Computed values

Q: What does DFT (r2SCAN) give for a Ga atom (neighbours O at 1.84, 1.84, 1.84 and 1.86 Å; nearest metal Zn at 3.08 Å; 4.78 Å from the defect) at an O vacancy holding two H (charge +1; as H2; the missing O was bonded to 2 Ga and 2 Zn; nearest metals Ga at 1.9 Å, Zn at 2.4 Å, Zn at 3.0 Å, Zn at 3.0 Å and Ga at 3.1 Å) in gallium zinc oxide (amorphous, 1 Ga per 1 Zn) (remark: a learned potential made the glass; this form is never the stable one in HSE06)?
A: The s-projected atomic spin population (PAW sphere) is 0.014 electrons, the atomic p spin population (PAW sphere) is 0.009 electrons and the d spin density integrated over the atom's PAW sphere is 0.001 electrons.

Task: estimate the optB88-vdW//rev-vdW-DF2 result for the bond scission of adsorbed CH3CCH that gives CH3CC* and H* on molybdenum (110) (remark: the same calculation in rev-vdW-DF2 missed its lab check).
Answer: activation energy (E_a) relative to the adsorbed reactant state 1.12 eV and saddle-point energy with respect to the gaseous reactant -2.76 eV